{"formula": "Σ3 (112) symmetric tilt grain boundary about the [11̄0] axis in CsCl-type NiAl, with Mn substituting for Ni", "case": "number of solute atoms per unit GB area = 1.24 nm⁻²", "xc": "GGA-PBEsol", "remark": "not checked against measurements", "minimum E_seg with respect to an equivalent bulk NiAl site (negative if bound) [eV]": -0.23}